DFT results

Hf₂TiO₅ (hafnium titanium oxide) (space group Pnma) / r2SCAN+U / atomic volume: 13 Å³ per atom
K2Li2Ti3Te6 (space group R-3m) / r²SCAN / atomic volume: 28 Å³ per atom